| Crystal | Space group | Case | Theory | Result |
|---|---|---|---|---|
| ZnNi2Sb | Fm-3m | - | OFR2 | DOS near E_F (about ±0.2 eV) 0.351 states/eV per atom; mean Fermi velocity ⟨v_F⟩ 6.952 10⁵ m/s |
| ordered Hf0.5Ti0.5SeTe | Pm | ε_biax = +1.5% in the (100) plane | OFR2 | DOS near E_F (about ±0.2 eV) 0.304 states/eV per atom |
| Cr2Ta2C3 | C2/m | ε_biax = +3% in the (010) plane | r²SCAN | DOS near E_F (about ±0.2 eV) 0.462 states/eV per atom; strain energy per atom 32.96 meV/atom; average in-plane normal stress (+ tensile, − compressive) 15.45 GPa |
| AgB | P-3m1 | with the lattice vectors of PtB | DFT-LDA | DOS near E_F (about ±0.2 eV) 0.389 states/eV per atom; mean Fermi velocity ⟨v_F⟩ 6.798 10⁵ m/s |
| Zr2VSi2 | P4/mbm | with the lattice vectors of Nb2VSi2 | HSE | DOS near E_F (about ±0.2 eV) 0.363 states/eV per atom |
| VW2 | I4/mmm | applied [001]–[110] shear of +1.5% | r²SCAN+SOC | DOS near E_F (about ±0.2 eV) 0.452 states/eV per atom; mean Fermi velocity ⟨v_F⟩ 6.491 10⁵ m/s; strain energy per atom 0.920 meV/atom; shearing stress (τ) 1.358 GPa |
| BaRhSi3 | I4mm | - | mBEEF | DOS near E_F (about ±0.2 eV) 0.383 states/eV per atom |
| Sc2Se | P4/nmm | on the lattice of Sc2S | TM | DOS near E_F (about ±0.2 eV) 0.758 states/eV per atom |
| PtPdSi4 | P4/mmm | - | AM05 | DOS near E_F (about ±0.2 eV) 0.293 states/eV per atom |
| TiMoSi3C5 | P3m1 | - | LDA+SOC | DOS near E_F (about ±0.2 eV) 0.322 states/eV per atom |
| RuPt | P4/mmm | applied [100]–[001] shear of +4.5% | r²SCAN | DOS near E_F (about ±0.2 eV) 1.369 states/eV per atom; mean Fermi velocity ⟨v_F⟩ 4.915 10⁵ m/s; strain energy per atom 19.04 meV/atom; shearing stress (τ) 9.332 GPa |
| NbTi2Mo5 | I4/mmm | with the lattice vectors of NbW2Mo5 | rev-vdW-DF2 | DOS near E_F (about ±0.2 eV) 1.024 states/eV per atom |
| ZrAuCl6 | P-1 | -3% biaxial strain in the (010) plane | r²SCAN+D3(BJ)-ATM | DOS near E_F (about ±0.2 eV) 0.571 states/eV per atom; strain energy per atom 10.81 meV/atom; average in-plane normal stress (+ tensile, − compressive) -2.350 GPa |
| TaIr | Pnma | - | vdW-DF3-opt2 | DOS near E_F (about ±0.2 eV) 0.478 states/eV per atom |
| Ti4WGa3 | P4/mmm | - | r²SCAN | DOS near E_F (about ±0.2 eV) 0.573 states/eV per atom |
| Mg2ScCu | I4/mmm | - | r²SCAN+SOC | DOS near E_F (about ±0.2 eV) 0.668 states/eV per atom |
| MnRh2Ga | Fm-3m | - | BEEF-vdW | DOS near E_F (about ±0.2 eV) 0.700 states/eV per atom; mean Fermi velocity ⟨v_F⟩ 2.345 10⁵ m/s; spin polarisation of the electronic states near the Fermi level 74.32 %; highest spin moment of any atom 3.557 μB |
| Au3InAl2 | P4/mmm | - | r²SCAN | DOS near E_F (about ±0.2 eV) 0.334 states/eV per atom; polarization-averaged intraband plasma energy 8.338 eV; unscreened plasma energy in the basal plane 8.572 eV; intraband plasma energy for polarisation parallel to the c axis 7.849 eV; bulk resistivity × MFP, directional mean 9.031 10⁻¹⁶ Ω m²; (ρλ)_ab 8.544 10⁻¹⁶ Ω m² |
| CaPtAs | P-6m2 | - | rSCAN | DOS near E_F (about ±0.2 eV) 0.434 states/eV per atom |
| Ca2BiSb2 | Immm | ε_biax = -1.2% in the (100) plane | GGA-PBEsol | DOS near E_F (about ±0.2 eV) 0.401 states/eV per atom; strain energy per atom 1.598 meV/atom; average in-plane normal stress (+ tensile, − compressive) -0.767 GPa |
| LiTiCu4 | F-43m | - | LAK | DOS near E_F (about ±0.2 eV) 0.692 states/eV per atom |
| 2H-Au | - | uniaxial strain ∥ [11-20]: +1% | OFR2 | DOS near E_F (about ±0.2 eV) 0.293 states/eV per atom; mean Fermi velocity ⟨v_F⟩ 13.20 10⁵ m/s |
| BaLaMg2 | P4/mmm | - | HSE | DOS near E_F (about ±0.2 eV) 0.882 states/eV per atom; mean Fermi velocity ⟨v_F⟩ 2.872 10⁵ m/s; G_H 14.79 GPa; VRH-averaged elastic modulus E 36.81 GPa; stiffness matrix element C11 52.24 GPa; stiffness matrix element C12 1.69 GPa |
| Nb2CSi | Pmm2 | with the lattice vectors of W2CSi | rMS-RPBEl | DOS near E_F (about ±0.2 eV) 0.667 states/eV per atom; mean Fermi velocity ⟨v_F⟩ 3.094 10⁵ m/s |